crystal	symmetry	case	functional	calculated smallest valence-to-conduction band gap at the same k-point [eV]	median optical transition energy [eV]
Lu2TaNbO8	P2	on the lattice of Gd2TaNbO8	hybrid DFT (HSE06)	5.381	9.780